[rev-vdW-DF2] NH2-terminated α-cristobalite SiO2(101) (4.9 NH2/nm²), band of the symmetric N-H stretch of weakly hydrogen-bonded NH2 bonded to Si (the higher in wavenumber of 2 such; 4 modes per cell), 1.6 nm² cell (remark: one of several forms of this termination): average length of the stretching bonds = 1.026 Å
[rev-vdW-DF2] H-terminated Si(100)-(2×1) (one H per dimer atom), band of the C-H stretch of CH2 bonded to C and N (the lower in wavenumber of 2 such; one mode per cell) at the reacting site after the step Si-H* + Hf(NEtMe)4 → Si-NEtMe* + HfH(NEtMe)3, 1.2 nm² cell (remark: the product may have lower forms): average length of the stretching bonds = 1.114 Å
[rev-vdW-DF2] amorphous Si3N4 surface terminated with 4.3 NH2 and 4.3 NH groups per nm², band of the symmetric N-H stretch of NH2 bonded to Si (3 modes per cell), 1.2 nm² cell (remark: one small patch, and a learned potential made the glass): average length of the stretching bonds = 1.023 Å